Computed values

We ran HSE06 on r2SCAN geometries on a Ga atom (bonded to 5 O; to 4 O without the defect; 3.37 Å from the defect) at interstitial H (charge -1; as a hydroxyl; nearest metals Zn at 2.4 Å, Zn at 2.4 Å, Zn at 2.5 Å, In at 2.7 Å and Ga at 2.8 Å) in non-crystalline InGaZnO4 (remark: such values missed their lab check; a learned potential made the glass; metals trap two of the electrons, and in HSE06 such forms are almost never as stable as charge +1; includes a lasting rearrangement of the glass) and found that its gallium-71 quadrupolar coupling C_Q is 21.7 MHz.
We ran DFT (r2SCAN) on an O atom (bonded to 4 In; 2.95 Å from the defect) at interstitial H (charge -1; as a hydroxyl; nearest metals In at 2.6 Å, In at 2.7 Å, In at 3.0 Å, In at 3.1 Å and In at 3.2 Å) in non-crystalline In2O3 (remark: not checked against measurements; a learned potential made the glass; it may ionize in a larger cell; metals trap two of the electrons, and in HSE06 such forms are almost never as stable as charge +1; includes a lasting rearrangement of the glass; without the cell's charged background, about 0.2 eV higher per unit of positive charge; with the core hole its sign may differ) and found that its initial-state O 1s core-level binding energy shift relative to the O average in the defect-free film is 0.41 eV and its O 1s binding energy shift without final-state effects, relative to the same atom in the absence of the defect is -0.38 eV.
When an Al atom (bonded to 2 C and Cl, and to N of the surface) of intact adsorbed AlMe2Cl on NH2/NH3-terminated AlN(0001) (3:1, one adsorbate on each top Al atom) (areal coverage of 1.00 per square nanometer) is calculated with r2SCAN ΔSCF on r2SCAN+rVV10 geometries (remark: its lab check passed, but had no case like this; the slab has an unscreened polarization field; the slab's own field lowers the top's lines by roughly 0.55 eV against the substrate's), the Al 2p3/2 CLS relative to the substrate component is -0.35 eV and the Al 2p3/2 BE shift from the substrate line (initial-state part only) is -0.81 eV.
We ran transition-state theory on r2SCAN+rVV10 on chlorotrimethylsilane adsorbed on bare Mo(110) (1.12 nm² cell, gas at 10 Pa) and found that its log10 of the equilibrium site occupancy (fraction of sites) by the intact molecule at 250 °C, neglecting reactions is -4.6.
We ran RPBE//rev-vdW-DF2 on the reaction WO2Cl* → WO2* + Cl* on Si-terminated tetragonal WSi2(112) (remark: this method puts whole depositions too far uphill; the surface itself rearranges) and found that its reaction energy E_rxn, non-interacting separate adsorbates is -0.17 eV.
We ran DFT-PBEsol on diffusive transport of carbon along the Σ5[001](310) symmetric tilt GB in niobium (bcc) (remark: the same calculation in r2SCAN missed its lab check) and found that its excess energy of C on a substitutional site over the most favorable C configuration there is 2.05 eV and its energy of the C interstitial relative to the lowest-energy C configuration there is 0.00 eV.
When the reaction C2* → 2 C* on Al-terminated θ-CuAl2(001) is calculated with harmonic transition-state theory on rev-vdW-DF2 (remark: this method missed its lab check on barriers; the saddle has no imaginary mode on a rigid slab), the log10 of the forward rate coefficient in s⁻¹ at 200 °C is -7.7, the log10 of the forward rate coefficient in s⁻¹ at 300 °C is -4.0, the log10 of the forward rate coefficient in s⁻¹ at 400 °C is -1.4 and the log₁₀(k_−1/s⁻¹), reverse step, per site with θ = 1 for each reacting adsorbate, T = 300 °C is -2.2.
We ran optB88-vdW//rev-vdW-DF2 on Ir* on Ir(211) in the presence of 11.0 preadsorbed O* per nm² (simulation cell of 1.09 nm² in the surface plane) (remark: the same calculation in rev-vdW-DF2 missed its lab check on clean surfaces; the layer rearranges into a higher form than its reference, and a lower one may exist; an adsorbed state may be short-lived; the search may have missed a lower arrangement of the layer) and found that its formation energy referenced to solid Ir is 1.19 eV and its shift in adsorption energy vs. the clean surface (positive if weaker) is 0.70 eV.
When the etch step (*Si)SiF3 + HF(g) → *SiH + SiF4(g) (HF breaking the last Si-Si back bond; once the site has reacted with 2 HF) on dimer-reconstructed Si(100)-(2×1) surface with each dimer atom capped by one H (lateral cell area of 1.18 nm²) is calculated with transition-state theory on RPBE//r2SCAN+rVV10 (remark: r2SCAN+rVV10 missed its lab check on barriers), the base-10 logarithm of the forward rate per unoccupied site in s⁻¹, from the gas at 1 Torr, 25 °C is -23.4, the base-10 logarithm of the forward rate per unoccupied site in s⁻¹, from the gas at 1 Torr, 250 °C is -12.3 and the base-10 logarithm of the forward rate per unoccupied site in s⁻¹, from the gas at 1 Torr, 600 °C is -6.3.
We ran DFT (r2SCAN) on SiO2 (P3121, no. 152) (α-quartz prototype, biaxial tensile loading, εxx = εyy, σzz = 0, z ⊥ (11-20)) and found that its through-thickness strain at 6.5% equibiaxial strain is -1.0 %, its through-thickness strain at 7% equibiaxial strain is -1.5 %, its through-thickness strain at 8% equibiaxial strain is -2.4 %, its through-thickness strain at 10% equibiaxial strain is -4.4 %, its through-thickness strain at 12% equibiaxial strain is -6.4 % and its through-thickness strain at 14% equibiaxial strain is -8.4 %.
We ran DFT (r2SCAN) on the silicon self-interstitial in CoSi (P213, no. 198) (lowest-energy non-dumbbell interstitial found, in an open site) and found that its relaxation volume in a 128-site supercell is 19.7 Å^3.
When Cu on Al's site in alpha-Al2O3 (R-3c) (in its lowest form at each charge) is calculated with hybrid DFT (HSE06) (remark: the supercell may bias an open shell's anisotropy; not checked against measurements), the rate of change of formation energy with (001) in-plane biaxial tensile strain at charge 0 is -59 meV/% and the dE_f/dε (uniaxial stress ∥ [100], tensile ε > 0, q = 0) is -21 meV/%.